First-principles data

intermetallic TaNb2Mo2 (space group Cmcm), (010) slab by DFT (r2SCAN) (remark: on the Nb side of (010), nearest to Nb) -> energy barrier for H2O dissociation from the molecularly adsorbed state (r²SCAN) 0.18 eV, energy of dissociatively adsorbed H2O with adjacent fragments, using the r²SCAN functional -2.97 eV, r2SCAN saddle-point energy for H2O dissociation -0.432 eV